Calculated properties

We ran DFT (r2SCAN) on Sc4ON3 (No. 221) and found that its bulk modulus is 211 GPa.